Task: estimate the DFT (PBEsol) result for Sc₂LiO₃ (space group #141).
Answer: mass density 4.00 g cm⁻³ and DOS at the Fermi level 0.19 per eV per atom